Computed values

Crystal & Space group & Functional & Remark & Result \\
\hline
rhombohedral TlBiZn2Cl8 & R-3 & DFT-HSE06 & - & calculated band gap 4.44 eV \\
6H-perovskite Ba3MgRu2O9 & - & DFT-r2SCAN & With all its spins parallel, the crystal lies 276 meV per spin above this order in r2SCAN, which is far more than in the model. So its spins don't follow the model, and none of these values can be relied on & mean spins with what they induce (Ru) 2.75 μB \\
cubic Cs4RbU3O12 & Im-3m & DFT-r2SCAN & - & states at the Fermi level 0.52 per eV per atom \\
monoclinic LuFe2O4 & Pm & r2SCAN+U & - & bulk over shear modulus 2.26; longitudinal sound speed 5.95 km/s; transverse sound speed 3.14 km/s; mean sound speed 3.51 km/s; Debye temperature 468 K; minimum lattice thermal conductivity 1.4 W/(m K) \\
orthorhombic BaSb2Se4 & Cmcm & r2SCAN+rVV10 & - & quadrupole coupling size (Sb) 70.2 MHz; highest NQR line (Sb) 20.6 MHz \\
monoclinic CaFeIrC2 & Cm & DFT-r2SCAN & - & electrons per atom (filled shells, Fe 3d) 6.7; band centre from the Fermi level (filled shells, Fe 3d) -2.42 eV; electrons per atom (filled shells, Ir 5d) 7.3; band centre from the Fermi level (filled shells, Ir 5d) -4.31 eV; electrons per atom (filled shells, C 2p) 3.4; band centre from the Fermi level (filled shells, C 2p) -4.78 eV \\
NiO2 & P63/mmc & DFT-HSE06 & - & calculated least direct gap 2.83 eV; calculated band gap with spin-orbit coupling 2.71 eV \\
rhombohedral La2Al3Ge & R-3m & DFT-r2SCAN & - & reflectance (450 nm) 59 %; reflectance (550 nm) 59 %; reflectance (633 nm) 59 %; reflectance (650 nm) 60 % \\